{"formula": "Y₂ScAlN₄ (112̄0) surface", "sg": "#160", "case": "slab thickness = 6.6 Å", "xc": "PBE", "ionization potential (IP) [eV]": 3.22}
{"formula": "Mg2BiSb3O12", "sg": "Cmm2", "xc": "SevenNet-l3i5 (machine-learned potential)", "shear modulus (VRH average) [GPa]": 78.00, "VRH Young's modulus [GPa]": 198.1, "highest Γ-point phonon frequency of the simulation cell [cm⁻¹]": 705.5, "formation energy referenced to the P42/mnm phases of MgBi₂O₆ and MgSb₂O₆ [meV/atom]": 6.668, "polycrystalline Poisson's ratio ν (Hill average)": 0.270, "polycrystalline longitudinal sound velocity [km s⁻¹]": 6.303}
{"formula": "Se₅S", "sg": "#5", "xc": "PBE+D3(BJ)", "cell length a [angstrom]": 12.17, "lattice parameter b [angstrom]": 4.144, "unit-cell edge length c [angstrom]": 6.977}
{"formula": "GeSb2SeTe3", "sg": "R3m", "case": "sheet, 1 layer", "xc": "r²SCAN+rVV10", "remark": "doubtful: it includes the strain energy of another functional's geometry", "E_f [eV atom⁻¹]": -0.10}
{"formula": "ordered Si₀.₅Ge₀.₂₅Sn₀.₂₅", "sg": "#160", "xc": "PET-OMAD-S (machine-learned potential)", "E_f [eV atom⁻¹]": 0.10}
{"formula": "θ-TaN", "sg": "P-6m2", "case": "neutral H interstitial, 36-atom cell", "xc": "PBE", "N(E) within ~0.4 eV of E_F [states/eV per atom]": 0.069}
{"formula": "HgTe", "sg": "F-43m", "xc": "PET-OMat-S+D3(BJ) (machine-learned potential)", "highest Γ-point phonon frequency of the simulation cell [cm⁻¹]": 132.3}
{"formula": "rhombohedral BaTiO₃", "sg": "#160", "case": "neutral titanium monovacancy, +1.2% biaxial (0001) strain, 35-atom supercell, elemental reference states", "xc": "PBE", "defect formation enthalpy ΔH_f [eV]": 13.52}
{"formula": "Mo₆IrNi", "sg": "#200", "xc": "SevenNet-0 (machine-learned potential)", "V/N [Å³ per atom]": 15.4}
{"formula": "Heusler ScCu₂In (110) surface", "sg": "#225", "case": "slab thickness = 4.5 Å", "xc": "PBEsol", "N(E) within ~0.2 eV of E_F [states/eV per atom]": 0.653}
{"formula": "GaAl₅", "sg": "#12", "case": "neutral aluminum-on-gallium antisite defect, 36-atom supercell", "xc": "PBEsol", "mean outward relaxation of the nearest neighbours around the defect [angstrom]": -0.010, "maximum change in position of a host atom [angstrom]": 0.024}
{"formula": "α-KHF₂ (100) surface", "sg": "#140", "case": "slab thickness = 8.4 Å", "xc": "PBEsol", "calculated E_g [eV]": 6.84}
{"formula": "NaFeO₂", "sg": "#12", "xc": "PBE", "maximum site-projected spin moment [μB]": 3.998, "expt.": "NaFeO2 (β, Pna21): ordered moment = 4.2 μB (for Fe, 290 K)"}
{"formula": "CaCd₂P₂ (112̄0) surface", "sg": "#164", "case": "slab thickness = 8.5 Å", "xc": "r2SCAN", "surface energy γ [J m⁻²]": 0.84}
{"formula": "Si7Ge", "sg": "R3", "case": "Ga substituting for Ge, 1 in 4", "xc": "PBE", "N(E) within ~0.4 eV of E_F [states/eV per atom]": 0.132}
{"formula": "SnBiSbTe₄", "sg": "#160", "case": "2D form, layer count 1", "xc": "rev-vdW-DF2", "average electron effective mass [m_e]": 0.10}